Relaxed structures from a DFT study of a Si dangling bond (backed by two Si and one Ge) near the interface of HfO2/SiO2 on Si0.75Ge0.25(001) strained to Si

They can include metastable forms and reference structures, such as a clean host or a free molecule. Learned potentials proposed many of the starting structures, and made any amorphous part.

A reaction's end (Ge22H4Hf33O130Si100, charge -1, net moment 1 μB), relaxed in r2SCAN:
289
Lattice="10.8885 0 0 0 10.8885 0 1.0626 -0.3853 38.1647" pbc="T T T"
O 2.849 2.77 0.063
O 8.319 8.139 0.111
Si 4.054 3.869 0.223
Si 9.482 9.277 0.202
Si 1.602 1.754 0.334
Si 2.007 7.069 0.3
Si 4.079 9.397 0.285
Si 7.212 6.988 0.407
Si 7.509 1.81 0.493
Si 9.15 3.58 0.489
Ge 2.838 0.065 1.548
Si 0.252 8.149 1.502
Si 8.526 0.059 1.635
Si 5.684 2.787 1.609
Si 3.079 5.514 1.639
Ge 5.599 8.192 1.636
Ge 8.314 5.4 1.738
Ge 0.078 2.767 1.768
Si 4.306 1.39 2.942
Ge 1.569 4.222 3.003
Si 9.819 6.802 2.968
Si 1.528 9.531 2.976
Ge 7.035 9.625 2.975
Si 6.924 4.101 3.138
Si 4.344 6.814 3.113
Si 9.777 1.302 3.176
Si 5.631 0.06 4.374
Ge 2.945 2.749 4.365
Si 8.355 2.723 4.429
Si 0.216 5.522 4.44
Si 2.92 8.207 4.373
Ge 8.415 8.172 4.357
Si 0.268 -0.034 4.475
Si 5.66 5.483 4.519
Si 1.601 1.378 5.809
Si 6.991 1.382 5.768
Si 4.27 4.118 5.796
Si 9.745 4.108 5.778
Si 7.05 6.844 5.829
Si 1.577 6.864 5.77
Si 9.753 9.533 5.786
Si 4.302 9.563 5.757
Ge 8.372 0.017 7.156
Si 2.989 0.051 7.161
Si 0.22 2.747 7.16
Ge 5.625 2.735 7.161
Ge 2.921 5.493 7.179
Si 8.421 5.484 7.17
Si 5.667 8.217 7.165
Ge 11.081 8.164 7.186
Si 9.761 1.389 8.541
Ge 1.599 9.584 8.544
Si 4.307 1.373 8.594
Si 1.554 4.107 8.559
Ge 7.014 4.145 8.554
Si 4.333 6.849 8.551
Si 9.723 6.811 8.607
Si 7.013 9.55 8.575
Si 11.085 0.026 9.916
Si 2.959 2.788 9.907
Si 11.102 5.46 9.949
Si 5.7 0.039 9.956
Ge 8.366 2.711 9.957
Si 5.656 5.516 9.952
Ge 2.981 8.197 9.972
Si 8.359 8.194 9.957
Si 1.604 1.384 11.187
Si 4.333 4.129 11.32
Si 9.71 4.129 11.288
Si 1.566 6.818 11.326
Si 6.973 6.878 11.346
Si 4.383 9.576 11.326
Si 9.724 9.565 11.321
Si 7.017 1.358 11.415
Ge 11.068 2.669 12.543
Ge 3.032 0.123 12.612
Si 2.979 5.509 12.667
Ge 8.342 5.492 12.706
Si 11.09 8.195 12.67
Si 8.373 -0.033 12.78
Si 5.653 2.761 12.75
Ge 5.677 8.26 12.845
Ge 1.584 4.062 13.884
Si 1.633 9.586 13.89
Si 9.777 1.333 14.056
Si 9.742 6.877 14.089
Si 4.435 1.338 14.166
Si 6.994 4.103 14.16
Si 4.195 6.866 14.175
Ge 7.033 9.678 14.408
Si 2.695 2.486 15.215
Si 10.939 5.231 15.217
Si 0.548 0.192 15.297
Si 8.733 2.986 15.318
Si 5.836 5.761 15.426
Si 3.047 8.553 15.421
Si 8.217 7.897 15.604
O 1.608 1.364 15.731
H 4.191 9.519 15.739
Si 5.703 0.231 15.812
O 9.837 4.126 15.8
O 7.025 6.802 15.837
H 0.808 5.828 16.338
O 3.048 3.323 16.575
O 8.262 2.232 16.694
O 11.144 10.281 16.715
O 5.141 5.406 16.868
O 2.195 8.414 16.852
O 8.827 8.07 17.142
Si 1.161 9.345 17.699
Si 2.596 3.388 18.115
O 6.506 3.562 18.08
Si 7.894 2.735 18.174
O 10.041 5.949 18.197
O 1.081 4.006 18.269
Si 5.326 4.65 18.267
Si 9.69 7.521 18.395
O 11.051 8.378 18.526
O 9.242 3.502 18.71
O 2.663 1.912 18.75
O 3.843 4.208 18.794
Si 10.517 4.526 18.826
O 1.978 10.248 18.781
O 7.497 1.517 19.141
O 5.934 5.584 19.456
Si 2.054 0.731 19.64
O 8.882 7.7 19.833
O 11.43 1.22 20.02
O 6.653 10.074 20.148
Si 7.522 0.547 20.41
O 10.737 4.769 20.408
O 9.105 0.219 20.642
O 2.901 0.544 21.009
Si 6.369 5.176 20.959
Si 10.384 1.003 21.203
O 7.812 4.52 21.247
Si 9.147 7.969 21.409
Hf 5.984 8.782 21.448
O 5.269 4.14 21.593
O 6.361 6.64 21.686
O 7.046 1.214 21.8
O 3.231 5.737 21.822
O 10.325 8.924 21.764
O 10.032 2.394 22.047
Hf 9.699 4.445 21.977
O 4.139 8.209 22.066
O 2.83 3.12 22.311
Si 3.869 4.341 22.34
O 9.294 6.562 22.271
O 1.535 7.682 22.301
O 7.815 8.556 22.25
O 11.053 0.259 22.485
Si 2.995 7.162 22.531
O 5.378 10.251 22.726
Hf 3.121 1.007 22.911
O 11.267 4.79 23.311
Hf 0.675 9.211 23.276
O 2.569 9.936 23.444
Hf 7.549 6.606 23.505
Hf 6.558 0.826 23.677
O 4.874 1.923 23.73
O 1.581 1.792 23.889
O 3.819 4.569 24.003
O 6.444 4.971 23.987
Hf 10.422 1.519 24.099
O 8.836 4.838 24.124
O 8.395 1.957 24.16
O 3.317 7.176 24.208
O 5.851 7.578 24.229
Hf 1.826 3.804 24.326
Hf 4.423 9.165 24.277
O 11.441 7.807 24.815
Hf 10.405 6.012 24.886
O 10.616 10.584 24.887
O 8.704 7.43 24.955
O 6.204 10.12 25.042
Hf 5.012 5.887 25.148
O 3.7 0.303 25.224
Hf 7.485 3.577 25.171
O 10.983 3.039 25.414
O 1.354 5.455 25.625
O 6.559 1.645 25.692
Hf 4.517 2.166 25.861
O 2.697 2.988 26.056
O 5.564 3.978 26.101
Hf 2.132 7.292 26.164
O 3.692 8.743 26.185
O 6.679 6.242 26.488
O 3.733 5.994 26.669
O 8.586 9.747 26.681
O 9.772 5.974 26.768
Hf 6.802 -0.266 26.903
Hf 8.277 7.56 26.943
Hf 10.505 10.399 26.941
O 1.44 0.75 27.008
O 1.26 9.096 27.025
O 7.976 3.73 27.066
Hf 3.005 10.447 27.058
O 9.909 1.428 27.195
Hf 0.923 2.691 27.31
O 4.672 0.874 27.509
O 6.471 8.799 27.711
Hf 6.491 4.89 28.054
O 1.922 6.88 28.228
O 9.952 7.922 28.181
O 7.246 1.111 28.342
O 10.373 3.889 28.356
Hf 8.859 2.471 28.534
O 2.222 3.769 28.476
O 4.883 3.656 28.633
Hf 3.361 5.45 28.654
O 8.006 6.145 28.71
Hf 9.94 5.831 28.906
O 5.205 6.372 29.005
O 2.755 9.694 29.024
O 10.603 10.311 29.029
Hf 0.814 8.488 29.133
Hf 5.578 1.857 29.358
O 0.908 1.845 29.506
Hf 5.747 8.311 29.544
O 7.283 3.444 29.561
O 5.391 10.466 29.819
O 3.709 1.484 30.051
O 11.051 6.913 30.27
O 9.261 1.855 30.428
Hf 2.341 2.949 30.356
O 2.88 5.093 30.539
O 7.365 8.19 30.52
Hf 10.883 0.467 30.739
Hf 3.586 10.34 30.677
O 9.524 4.641 30.89
O 4.385 8.449 31.044
O 0.903 9.338 31.042
O 5.835 2.479 31.393
Hf 7.913 3.22 31.551
O 1.93 0.832 31.758
O 1.039 3.661 31.812
Si 10.56 4.478 32.111
Si 7.695 8.383 32.09
O 3.488 3.359 32.224
O 7.057 4.908 32.223
Hf 11.15 7.845 32.299
O 9.866 0.072 32.432
O 2.377 7.188 32.415
O 9.156 7.82 32.352
O 7.448 9.93 32.468
Hf 2.496 5.16 32.62
Si 4.818 2.578 32.669
O 7.79 1.682 32.781
O 11.218 5.789 32.776
O 6.484 7.568 32.904
O 3.194 9.815 32.855
O 4.246 1.093 33.035
Si 8.393 0.224 33.08
Si 2.732 0.453 33.147
O 4.709 5.921 33.094
Hf 4.038 7.928 33.116
O 9.736 3.565 33.209
Si 6.36 5.915 33.242
O 5.43 3.299 33.997
O 11.181 8.705 34.082
O 1.91 0.762 34.465
O 2.426 5.174 34.58
O 8.247 0.045 34.702
O 7.173 5.82 34.653
Si 9.962 3.416 34.874
O 3.4 7.587 34.968
O 11.492 2.866 35.2
O 8.768 2.488 35.405
O 9.623 4.898 35.407
O 9.245 7.454 35.384
O 3.473 2.529 35.467
Si 5.101 2.783 35.53
Si 10.743 8.124 35.518
Si 1.943 1.946 35.586
Si 8.476 6.045 35.614
Si 2.425 6.426 35.603
Si 7.789 1.22 35.716
O 6.176 1.545 35.659
O 11.803 6.954 35.868
O 5.441 3.783 36.771
O 10.812 9.2 36.76
O 1.854 1.262 37.047
O 2.837 5.863 37.07
O 7.867 5.974 37.115
O 8.117 0.762 37.216
H 5.792 9.584 37.24
H 10.703 3.626 37.33
O 4.03 7.912 37.962

A reaction's end (Ge22H4Hf33O130Si100, charge -1, net moment 1 μB), relaxed in r2SCAN:
289
Lattice="10.8885 0 0 0 10.8885 0 1.0626 -0.3853 38.1647" pbc="T T T"
O 2.84 2.767 0.07
O 8.309 8.136 0.119
Si 4.044 3.866 0.237
Si 9.473 9.273 0.216
Si 1.593 1.751 0.34
Si 1.996 7.063 0.31
Si 4.069 9.389 0.296
Si 7.203 6.984 0.416
Si 7.498 1.804 0.506
Si 9.137 3.57 0.503
Si 0.24 8.14 1.512
Ge 2.825 0.059 1.553
Si 8.511 0.053 1.647
Si 5.671 2.777 1.618
Si 3.067 5.51 1.65
Ge 5.587 8.182 1.645
Ge 8.299 5.392 1.746
Ge 0.066 2.756 1.776
Si 4.292 1.377 2.95
Ge 1.556 4.214 3.012
Si 9.806 6.79 2.974
Si 1.517 9.523 2.982
Ge 7.019 9.616 2.987
Si 6.909 4.093 3.147
Si 4.333 6.807 3.123
Si 9.766 1.292 3.187
Si 5.609 0.046 4.382
Ge 2.93 2.735 4.368
Si 8.344 2.714 4.43
Si 0.197 5.511 4.444
Si 2.91 8.202 4.376
Ge 8.402 8.157 4.36
Si 0.258 -0.045 4.475
Si 5.646 5.476 4.521
Si 1.584 1.365 5.813
Si 6.973 1.371 5.761
Si 4.257 4.107 5.794
Si 9.73 4.098 5.787
Si 7.037 6.829 5.834
Si 1.563 6.857 5.764
Si 9.742 9.52 5.783
Si 4.282 9.552 5.777
Ge 8.354 0.004 7.136
Ge 5.608 2.719 7.148
Si 2.964 0.046 7.168
Si 0.204 2.733 7.157
Ge 2.903 5.483 7.163
Si 8.408 5.475 7.172
Ge 11.066 8.149 7.176
Si 5.652 8.195 7.164
Si 9.735 1.369 8.525
Si 1.537 4.106 8.548
Ge 6.996 4.124 8.543
Si 4.316 6.819 8.546
Ge 1.568 9.57 8.548
Si 4.291 1.371 8.59
Si 9.722 6.798 8.602
Si 7.004 9.537 8.561
Si 5.687 0.027 9.927
Si 11.031 0.006 9.906
Ge 8.357 2.697 9.944
Si 2.946 2.796 9.894
Si 11.091 5.447 9.943
Si 5.627 5.472 9.94
Si 8.36 8.186 9.936
Ge 2.963 8.171 9.953
Si 1.549 1.397 11.127
Si 9.7 4.113 11.281
Si 1.558 6.802 11.325
Si 6.982 6.83 11.283
Si 9.692 9.547 11.348
Si 4.374 9.559 11.286
Si 6.998 1.338 11.393
Si 4.307 4.114 11.354
Ge 2.955 0.105 12.497
Ge 11.052 2.657 12.538
Si 2.974 5.532 12.697
Ge 8.331 5.474 12.682
Ge 5.678 8.187 12.743
Si 11.091 8.18 12.671
Si 8.335 -0.025 12.791
Si 5.656 2.728 12.751
Ge 1.56 4.069 13.88
Si 1.641 9.595 13.867
Si 4.283 1.328 14.067
Si 9.766 1.316 14.062
Si 6.981 4.1 14.15
Si 9.74 6.845 14.071
Si 4.232 6.908 14.183
Ge 7.032 9.52 14.344
Si 2.637 2.496 15.222
Si 10.912 5.207 15.223
Si 0.542 0.174 15.291
Si 8.708 2.969 15.31
Si 3.254 8.768 15.342
Si 5.839 5.753 15.438
Si 5.048 10.414 15.388
Si 8.249 7.827 15.617
O 1.565 1.371 15.747
O 9.813 4.099 15.807
O 7.06 6.744 15.893
H 0.788 5.817 16.333
O 3.067 3.291 16.578
O 8.164 2.199 16.654
O 11.181 10.244 16.705
H 5.286 -0.044 16.798
O 2.469 8.645 16.821
O 5.123 5.391 16.866
O 8.894 8.065 17.123
Si 1.27 9.359 17.67
Si 2.593 3.37 18.117
O 6.467 3.531 18.079
Si 7.858 2.706 18.155
O 1.067 3.962 18.237
O 10.034 5.902 18.171
Si 5.31 4.644 18.273
Si 9.785 7.493 18.356
O 11.215 8.248 18.382
O 9.223 3.457 18.658
O 2.684 1.897 18.755
O 3.821 4.216 18.794
Si 10.501 4.477 18.805
O 1.955 10.257 18.836
O 7.468 1.477 19.111
O 5.939 5.572 19.449
Si 2.061 0.747 19.682
O 9.005 7.732 19.794
O 0.559 1.266 20.052
O 6.664 10.061 20.141
Si 7.531 0.536 20.407
O 10.725 4.717 20.382
O 9.123 0.239 20.614
O 2.919 0.56 21.037
Si 6.38 5.177 20.959
Si 10.387 1.021 21.219
O 7.824 4.521 21.238
Si 9.193 7.979 21.387
Hf 5.994 8.786 21.465
O 5.278 4.145 21.594
O 6.376 6.646 21.672
O 7.066 1.208 21.795
O 3.246 5.744 21.829
O 10.36 8.941 21.759
Hf 9.712 4.452 21.985
O 4.142 8.217 22.042
O 10.026 2.404 22.064
O 9.318 6.568 22.241
O 7.85 8.557 22.213
O 2.845 3.13 22.326
O 1.544 7.684 22.316
Si 3.884 4.351 22.352
O 11.044 0.27 22.5
Si 3.009 7.173 22.533
O 5.399 10.257 22.731
Hf 3.141 1.023 22.947
O 11.284 4.801 23.307
Hf 0.689 9.223 23.289
O 2.582 9.942 23.448
Hf 7.574 6.622 23.491
Hf 6.579 0.838 23.686
O 4.903 1.944 23.732
O 1.583 1.803 23.897
O 3.836 4.583 24.012
O 6.461 4.995 23.982
Hf 10.429 1.528 24.12
O 8.851 4.853 24.113
O 8.403 1.97 24.163
O 3.341 7.194 24.208
O 5.874 7.602 24.202
Hf 1.839 3.815 24.335
Hf 4.435 9.184 24.286
O 11.455 7.818 24.823
Hf 10.422 6.021 24.893
O 8.722 7.442 24.946
O 10.631 10.59 24.897
Hf 5.032 5.912 25.147
O 6.211 10.137 25.051
O 3.708 0.325 25.213
Hf 7.493 3.593 25.172
O 10.99 3.062 25.42
O 1.372 5.47 25.626
O 6.573 1.662 25.699
Hf 4.528 2.186 25.865
O 2.704 3.003 26.066
O 5.579 4.002 26.097
Hf 2.148 7.306 26.174
O 3.709 8.759 26.189
O 6.691 6.264 26.484
O 3.751 6.012 26.67
O 8.593 9.762 26.681
O 9.784 5.987 26.768
Hf 6.802 -0.252 26.916
Hf 8.29 7.58 26.942
O 1.448 0.765 27.013
O 1.274 9.109 27.03
Hf 10.512 10.408 26.952
O 7.988 3.748 27.064
Hf 3.016 10.464 27.062
O 9.917 1.441 27.195
Hf 0.932 2.704 27.319
O 4.692 0.883 27.509
O 6.491 8.805 27.718
Hf 6.502 4.907 28.051
O 1.936 6.893 28.232
O 9.966 7.939 28.177
O 7.26 1.125 28.349
O 10.381 3.905 28.361
Hf 8.868 2.485 28.536
O 2.23 3.783 28.482
O 4.892 3.676 28.629
Hf 3.375 5.46 28.657
O 8.016 6.164 28.707
Hf 9.949 5.846 28.909
O 5.218 6.385 29.008
O 2.763 9.711 29.028
O 10.612 10.324 29.036
Hf 0.827 8.502 29.139
Hf 5.588 1.874 29.356
O 0.915 1.859 29.509
Hf 5.758 8.321 29.548
O 7.291 3.461 29.56
O 5.403 10.479 29.818
O 3.719 1.499 30.049
O 11.058 6.928 30.273
O 9.269 1.871 30.431
Hf 2.348 2.961 30.361
O 2.892 5.106 30.542
O 7.373 8.195 30.528
Hf 10.891 0.481 30.746
Hf 3.6 10.355 30.68
O 9.53 4.657 30.894
O 4.395 8.464 31.049
O 0.908 9.351 31.049
O 5.841 2.498 31.394
Hf 7.919 3.234 31.554
O 1.939 0.847 31.758
O 1.044 3.676 31.814
Si 10.565 4.492 32.116
Si 7.701 8.394 32.098
O 3.493 3.371 32.228
O 7.062 4.921 32.227
Hf 11.155 7.86 32.308
O 9.87 0.086 32.437
O 2.382 7.203 32.42
O 9.162 7.832 32.36
O 7.454 9.942 32.469
Hf 2.502 5.174 32.623
Si 4.824 2.592 32.673
O 7.793 1.694 32.781
O 11.224 5.803 32.78
O 6.49 7.581 32.913
O 3.2 9.828 32.858
O 4.253 1.105 33.033
Si 8.397 0.237 33.083
Si 2.739 0.467 33.149
O 4.714 5.934 33.096
Hf 4.042 7.941 33.124
O 9.74 3.577 33.212
Si 6.364 5.927 33.247
O 5.431 3.31 34.005
O 11.181 8.716 34.093
O 1.913 0.773 34.464
O 2.432 5.182 34.581
O 8.249 0.055 34.704
O 7.174 5.826 34.658
Si 9.964 3.424 34.879
O 3.403 7.593 34.975
O 11.494 2.875 35.204
O 8.77 2.495 35.407
O 9.624 4.904 35.415
O 9.244 7.459 35.391
O 3.474 2.535 35.472
Si 5.102 2.789 35.538
Si 10.742 8.129 35.528
Si 1.943 1.953 35.59
Si 8.476 6.05 35.622
Si 2.426 6.432 35.608
Si 7.791 1.227 35.721
O 6.178 1.552 35.661
O 11.804 6.958 35.867
O 5.437 3.783 36.785
O 10.809 9.198 36.775
O 1.85 1.263 37.048
O 2.831 5.862 37.075
O 7.862 5.974 37.12
O 8.116 0.765 37.221
H 5.785 9.571 37.249
H 10.689 3.614 37.343
O 4.018 7.907 37.974

A reaction's end (Ge22H4Hf33O130Si100, charge -1, net moment 1 μB), relaxed in r2SCAN:
289
Lattice="10.8885 0 0 0 10.8885 0 1.0626 -0.3853 38.1647" pbc="T T T"
O 2.846 2.772 0.065
O 8.315 8.141 0.112
Si 4.05 3.871 0.225
Si 9.478 9.279 0.203
Si 1.599 1.755 0.333
Si 2.002 7.069 0.3
Si 4.074 9.397 0.286
Si 7.209 6.989 0.406
Si 7.504 1.811 0.494
Si 9.146 3.579 0.49
Ge 2.833 0.065 1.548
Si 0.247 8.15 1.503
Si 8.518 0.059 1.639
Si 5.68 2.787 1.61
Si 3.073 5.515 1.642
Ge 5.594 8.19 1.635
Ge 8.309 5.401 1.737
Ge 0.073 2.765 1.768
Si 4.299 1.39 2.942
Ge 1.562 4.221 3.004
Si 9.813 6.802 2.968
Si 1.524 9.531 2.977
Ge 7.025 9.623 2.976
Si 6.921 4.102 3.138
Si 4.341 6.814 3.114
Si 9.772 1.302 3.178
Si 5.619 0.059 4.373
Ge 2.937 2.748 4.366
Si 8.351 2.724 4.432
Si 0.208 5.52 4.441
Si 2.918 8.208 4.375
Ge 8.409 8.171 4.357
Si 0.263 -0.034 4.478
Si 5.656 5.482 4.521
Si 1.593 1.379 5.814
Si 6.985 1.376 5.761
Si 4.266 4.115 5.794
Si 9.739 4.108 5.786
Si 7.046 6.843 5.831
Si 1.573 6.863 5.766
Si 9.749 9.529 5.787
Si 4.29 9.568 5.766
Ge 8.366 0.015 7.152
Si 2.969 0.051 7.175
Si 0.213 2.745 7.169
Ge 5.618 2.723 7.152
Ge 2.915 5.492 7.174
Si 8.414 5.486 7.179
Si 5.663 8.223 7.161
Ge 11.079 8.159 7.185
Si 9.745 1.384 8.545
Ge 7.001 4.133 8.543
Si 4.324 6.857 8.536
Si 4.301 1.372 8.596
Si 1.552 4.11 8.561
Si 9.728 6.811 8.613
Si 7.017 9.546 8.576
Ge 1.571 9.583 8.565
Si 11.039 0.015 9.945
Si 2.955 2.789 9.91
Si 5.637 5.506 9.919
Si 5.697 0.032 9.953
Ge 8.353 2.707 9.959
Si 11.106 5.459 9.96
Ge 2.975 8.195 9.973
Si 8.368 8.194 9.965
Si 1.591 1.378 11.173
Si 4.321 4.147 11.315
Si 9.714 4.11 11.285
Si 1.569 6.823 11.34
Si 6.987 6.833 11.298
Si 4.4 9.557 11.325
Si 7.009 1.346 11.417
Si 9.686 9.558 11.395
Ge 11.057 2.643 12.548
Ge 3.009 0.102 12.577
Si 5.664 2.791 12.71
Si 2.989 5.531 12.695
Ge 8.356 5.484 12.69
Si 11.123 8.207 12.709
Ge 5.692 8.175 12.79
Si 8.289 -0.042 12.864
Ge 1.533 4.1 13.87
Si 1.704 9.578 13.94
Si 4.294 1.476 14.042
Si 9.773 1.305 14.078
Si 6.997 4.103 14.139
Si 9.747 6.873 14.082
Si 4.22 6.893 14.202
Ge 6.948 9.516 14.446
Si 2.621 2.551 15.209
Si 10.902 5.231 15.227
Si 0.572 0.179 15.308
Si 8.717 2.972 15.31
H 4.838 0.571 15.434
Si 5.847 5.739 15.432
Si 3.3 8.726 15.448
Si 8.233 7.834 15.612
O 1.593 1.388 15.739
O 9.813 4.109 15.809
O 7.097 6.689 15.886
Si 5.223 10.015 16.125
H 0.788 5.818 16.342
O 3.048 3.337 16.572
O 8.165 2.214 16.657
O 11.189 10.271 16.73
O 2.365 8.526 16.844
O 5.133 5.374 16.862
O 8.874 8.069 17.127
Si 1.242 9.339 17.688
Si 2.587 3.385 18.113
O 6.466 3.527 18.11
Si 7.862 2.711 18.158
O 10.026 5.918 18.184
O 1.063 3.978 18.252
Si 5.308 4.642 18.274
Si 9.745 7.505 18.369
O 11.15 8.297 18.452
O 2.675 1.903 18.734
O 9.223 3.468 18.668
O 3.82 4.216 18.801
Si 10.497 4.493 18.807
O 1.972 10.244 18.831
O 7.494 1.479 19.116
O 5.931 5.579 19.453
Si 2.065 0.742 19.654
O 8.952 7.718 19.812
O 0.56 1.257 20.036
O 6.675 10.064 20.15
Si 7.538 0.539 20.407
O 10.717 4.729 20.389
O 9.125 0.23 20.636
O 2.921 0.567 21.018
Si 6.37 5.172 20.955
Si 10.398 1.015 21.209
O 7.814 4.519 21.245
Si 9.169 7.972 21.396
Hf 5.988 8.776 21.439
O 5.27 4.137 21.592
O 6.36 6.637 21.68
O 7.061 1.216 21.792
O 3.239 5.743 21.823
O 10.333 8.936 21.776
Hf 9.702 4.447 21.978
O 10.034 2.398 22.061
O 4.142 8.216 22.071
O 7.826 8.545 22.228
O 2.828 3.13 22.319
Si 3.873 4.346 22.342
O 9.307 6.562 22.255
O 1.539 7.684 22.307
O 11.069 0.268 22.489
Si 3 7.167 22.533
O 5.395 10.25 22.721
Hf 3.125 1.016 22.921
O 11.275 4.798 23.307
Hf 0.684 9.22 23.282
O 2.579 9.941 23.445
Hf 7.559 6.61 23.492
Hf 6.565 0.832 23.67
O 4.882 1.93 23.726
O 1.584 1.8 23.899
O 3.827 4.575 24.005
O 6.452 4.978 23.984
Hf 10.428 1.525 24.104
O 8.843 4.844 24.119
O 8.4 1.962 24.161
O 3.325 7.18 24.209
O 5.863 7.583 24.221
Hf 1.831 3.813 24.327
Hf 4.434 9.169 24.269
O 11.448 7.813 24.819
Hf 10.413 6.018 24.884
O 8.711 7.434 24.947
O 10.621 10.587 24.887
O 6.21 10.128 25.039
Hf 5.022 5.896 25.146
O 3.706 0.315 25.221
Hf 7.491 3.583 25.169
O 10.985 3.052 25.415
O 1.361 5.463 25.625
O 6.564 1.652 25.69
Hf 4.524 2.175 25.86
O 2.703 2.996 26.058
O 5.573 3.987 26.099
Hf 2.142 7.299 26.164
O 3.7 8.752 26.179
O 6.685 6.251 26.487
O 3.742 6.002 26.669
O 8.592 9.752 26.677
O 9.775 5.979 26.764
Hf 6.808 -0.259 26.899
Hf 8.284 7.566 26.937
Hf 10.511 10.403 26.941
O 1.445 0.757 27.006
O 1.268 9.102 27.024
O 7.982 3.737 27.064
Hf 3.012 10.454 27.054
O 9.913 1.433 27.192
Hf 0.929 2.697 27.309
O 4.678 0.881 27.507
O 6.476 8.807 27.709
Hf 6.497 4.896 28.051
O 1.93 6.887 28.228
O 9.96 7.928 28.176
O 7.252 1.117 28.34
O 10.378 3.895 28.355
Hf 8.865 2.477 28.531
O 2.226 3.777 28.476
O 4.889 3.662 28.629
Hf 3.367 5.456 28.652
O 8.012 6.152 28.708
Hf 9.945 5.838 28.903
O 5.211 6.378 29.005
O 2.762 9.701 29.021
O 10.608 10.317 29.029
Hf 0.821 8.494 29.131
Hf 5.584 1.862 29.357
O 0.913 1.851 29.505
Hf 5.751 8.318 29.541
O 7.288 3.449 29.559
O 5.396 10.474 29.819
O 3.714 1.491 30.05
O 11.055 6.92 30.268
O 9.265 1.861 30.427
Hf 2.345 2.955 30.355
O 2.887 5.099 30.538
O 7.37 8.196 30.518
Hf 10.887 0.473 30.738
Hf 3.591 10.347 30.675
O 9.527 4.647 30.889
O 4.39 8.456 31.043
O 0.909 9.344 31.041
O 5.839 2.486 31.392
Hf 7.917 3.226 31.549
O 1.935 0.838 31.757
O 1.043 3.668 31.81
Si 10.564 4.485 32.109
Si 7.699 8.389 32.088
O 3.491 3.365 32.224
O 7.061 4.913 32.222
Hf 11.153 7.852 32.297
O 9.87 0.077 32.431
O 2.38 7.195 32.414
O 9.16 7.826 32.35
O 7.452 9.935 32.467
Hf 2.5 5.166 32.617
Si 4.821 2.584 32.669
O 7.794 1.688 32.78
O 11.222 5.796 32.775
O 6.488 7.574 32.902
O 3.199 9.821 32.855
O 4.25 1.1 33.036
Si 8.397 0.23 33.078
Si 2.736 0.46 33.146
O 4.713 5.927 33.092
Hf 4.041 7.935 33.114
O 9.74 3.57 33.207
Si 6.363 5.921 33.239
O 5.432 3.305 33.998
O 11.183 8.71 34.083
O 1.912 0.767 34.462
O 2.43 5.179 34.577
O 8.25 0.05 34.701
O 7.175 5.825 34.651
Si 9.965 3.421 34.872
O 3.404 7.591 34.968
O 11.495 2.872 35.2
O 8.771 2.493 35.404
O 9.626 4.903 35.406
O 9.247 7.458 35.384
O 3.475 2.533 35.467
Si 5.103 2.787 35.53
Si 10.745 8.128 35.518
Si 1.944 1.951 35.584
Si 8.477 6.049 35.612
Si 2.428 6.43 35.602
Si 7.792 1.225 35.714
O 6.179 1.55 35.658
O 11.806 6.959 35.867
O 5.44 3.785 36.773
O 10.811 9.203 36.762
O 1.853 1.265 37.045
O 2.837 5.864 37.069
O 7.867 5.976 37.112
O 8.118 0.765 37.215
H 5.787 9.584 37.241
H 10.699 3.622 37.33
O 4.024 7.913 37.964
